Simulation summary

DFT-r2SCAN predicts that Fe8Al (space group No. 139) has a log-log slope of magnetic moment versus volume of 0.64 and a bulk modulus of elasticity of 161 GPa.